Calculated properties

Crystal  System  Theory  Remark  E_elec(products) − E_elec(reactants) [eV]  Gibbs reaction energy at 200 °C, all gases at 1 bar each [eV]  Gibbs reaction energy at 300 °C, all gases at 1 bar each [eV]  Gibbs reaction energy at 400 °C, all gases at 1 bar each [eV]
reaction 12 CoSi2(s) + Co(Me-amd)2(g) → Si3N4(s) + 13 CoSi(s) + 8 SiC(s) + 9 H2(g)  Me-amd: N,N'-dimethylacetamidinate  rev-vdW-DF2  this method missed its lab check, putting depositions too far uphill  -10.96  -15.89  -16.53  -17.17
the reaction 1/2 [Cu(iPr-amd)]2(g) + 3 Al(CH3)3(g) + 7/2 H2(g) → CuAl2(s) + Al(iPr-amd)(CH3)2(g) + 7 CH4(g)  iPr-amd: N,N'-diisopropylacetamidinate  r²SCAN+rVV10//rev-vdW-DF2  this method missed its lab check, putting depositions too far uphill  -7.79  -7.14  -7.13  -7.10
the reaction Mo(acac)3(g) + 9/2 O2(g) → Mo(s) + 15 CO(g) + 21/2 H2(g)  acac: acetylacetonate  r²SCAN+rVV10//rev-vdW-DF2  this method missed its lab check, putting depositions too far uphill  6.56  -10.04  -12.89  -15.76
the reaction Ir(acac)(CO)2(g) + 27/2 H2O2(g) → Ir(s) + 7 CO2(g) + 17 H2O(g)  acac: acetylacetonate  rev-vdW-DF2  this method missed its lab check, putting depositions too far uphill  -42.30  -48.59  -49.83  -51.03
the reaction Co(acac)3(g) + 2 SiH3CH3(g) → CoSi2(s) + 2 CH3CCH(g) + 3 CH2CO(g) + C2H4(g) + 3 CO(g) + 15/2 H2(g)  acac: acetylacetonate  rev-vdW-DF2  this method missed its lab check, putting depositions too far uphill  13.62  2.44  0.48  -1.49
reaction Ni(acac)2(g) + 2 SiH3N(CH3)2(g) → NiSi2(s) + 2 CH3C(O)CHCCH2(g) + 2 CH3NCH2(g) + 3 H2(g) + 2 H2O(g)  acac: acetylacetonate  optB88-vdW//rev-vdW-DF2  this method missed its lab check, putting depositions too far uphill  5.34  0.51  -0.37  -1.27
the reaction Rh(hfac)(CO)2(g) + 3 (CH3)2NNH2(g) → Rh(s) + 3 CH3NCH2(g) + 3 HCN(g) + 4 CO(g) + 1/2 H2(g) + 6 HF(g)  hfac: hexafluoroacetylacetonate  rev-vdW-DF2  this method missed its lab check, putting depositions too far uphill  5.69  -4.74  -6.67  -8.60
the reaction Ta(N(CH3)2)5(g) + 3 AlH3(N(CH3)3)(g) → Al3Ta(s) + 3 N(CH3)3(g) + 5 CH3NCH2(g) + 7 H2(g)  -  RPBE//rev-vdW-DF2  this method missed its lab check, putting depositions too far uphill  3.30  -4.97  -6.47  -7.99
TaSi2(s) formation via TaI5(g) + 13/12 Si3H8(g) → TaSi2(s) + 5/4 SiI4(g) + 13/3 H2(g)  -  optB88-vdW//rev-vdW-DF2  this method missed its lab check, putting depositions too far uphill  -1.31  -3.04  -3.36  -3.68
reaction Ti(CH3CH(CH3)O)4(g) + 2 SiH3CH3(g) → TiSi2(s) + 4 CH3C(CH3)O(g) + 2/3 CH3CCH(g) + 20/3 H2(g)  -  rev-vdW-DF2  this method missed its lab check, putting depositions too far uphill  7.88  1.32  0.19  -0.95
reaction 2 Ni(CH2CHCH2)2(g) + SiH3CH3(g) → Ni2Si(s) + 7/2 CH3CHCH2(g) + 1/2 CH2CCH2(g) + CH3(g)  -  optB88-vdW//rev-vdW-DF2  this method missed its lab check, putting depositions too far uphill  -1.82  -3.40  -3.75  -4.09
reaction 6 Al(CH3CH(CH2)CH3)3(g) + Ru(dmbd)(CO)3(g) → RuAl6(s) + dmbd(g) + 9 CH3CH(CH3)CH3(g) + 9 CH3C(CH2)CH3(g) + 3 CO(g)  dmbd: 2,3-dimethylbutadiene  r²SCAN+rVV10//rev-vdW-DF2  this method missed its lab check, putting depositions too far uphill  0.78  -10.58  -12.79  -14.98